Computed values

Compound  Space group  Case  Method  Theoretical bandgap [eV]  lab value
zincblende GeC  -  -  WC  1.54  -
c-BP  -  +1.2% equibiaxial strain in (110)  revPBE+D3(BJ)  1.24  unstrained BP (F-43m): band gap 2.02 eV
trigonal ZnCdMgSe3  P3m1  using the MgCdZnS3 cell parameters  HSE06@PBE  2.32  -
Zr4AlSn  P-6m2  -  PBE  0.00  -